Compound & Case & Functional & Remark & Wave number (harmonic) [cm-1] \\
\hline
hydroxylated (101) face of α-cristobalite SiO2 with 4.9 OH nm⁻² present as single silanols & band of the bend of OH bonded to Si (the lower in wavenumber of 2 such; one mode per cell) at the reacting site before the step Mo(CO)6 → Mo(CO)5* + CO, A_cell = 1.6 nm² & rev-vdW-DF2 & such values missed their lab check in r2SCAN+rVV10 & 909 \\